Formula	Symmetry	Case	Method	Remark	Result
wülfingite (ZnO₂H₂)	-	-	r2SCAN meta-GGA	-	phonon frequency ω of the mode with the highest Raman intensity 3255 cm-1; % of total integrated Raman intensity in the dominant peak 44; Raman scattering efficiency of the most intense mode 170 ×10⁻⁹ per cm per sr; spectrally integrated Raman efficiency (all bands) 390 ×10⁻⁹ per cm per sr; isotropic average of the electronic dielectric tensor 2.59
1T-SnSeS	-	n-type carriers	r²SCAN+SOC	The undoped crystal's own electrons and holes change the coefficient by 10 μV/K or more up to 10¹⁸ per cm³ at 900 K, and the second set's often at heavier doping and lower temperature too. Those values hang on the gap, and on giving electrons and holes the same relaxation time. r2SCAN usually makes a gap too narrow. HSE06 gives these bands a gap of 1.48 eV	S (300 K, doping 1e+18 cm⁻³) -548 uV/K; S (300 K, doping 1e+19 cm⁻³) -351 uV/K; S (300 K, doping 1e+20 cm⁻³) -167 uV/K; S (300 K, doping 1e+21 cm⁻³) -42 uV/K
MnY₂Se₄	No. 227	-	r²SCAN+rVV10 and PBEsol+U	-	optical dielectric constant 7.01; ionic permittivity 6.70; refractive index n 2.65; Δn 0.000; sub-gap reflectivity R 0.204; electronic contribution to the polarizability 30.5 Å³ per formula unit
La6MgGe2S14	P3	at 300 K	r2SCAN meta-GGA	-	cubic anharmonic force as a percentage of the harmonic force at classical thermal displacements 17; percentage contribution of four-phonon processes to the scattering of heat-carrying phonons 3; 100 × κ_C/(κ_P + κ_C) 10
DyO₂H₂Cl	No. 11	n-type carriers	r²SCAN+SOC	-	S (300 K, doping 1e+18 cm⁻³) -493 uV/K; S (300 K, doping 1e+19 cm⁻³) -297 uV/K; S (300 K, doping 1e+20 cm⁻³) -125 uV/K; S (300 K, doping 1e+21 cm⁻³) -40 uV/K
AlAgCl₅	No. 15	at a temperature of 300 K	r²SCAN+rVV10	-	cubic anharmonic force as a percentage of the harmonic force at classical thermal displacements 22; percentage contribution of four-phonon processes to the scattering of heat-carrying phonons 33; 100 × κ_C/(κ_P + κ_C) 35
LiMoS2	P-1	-	r2SCAN meta-GGA	-	nearest-neighbour Mo–S distance 2.35 Å; nearest-neighbour Li–S distance 2.52 Å
ScIn2AlO6	R3	-	r2SCAN meta-GGA	-	max. thickness-shear k² 2.2 %; max. e31,f (clamped film) 0.29 C/m²; energy harvesting figure of merit in the optimum orientation 0.63 GPa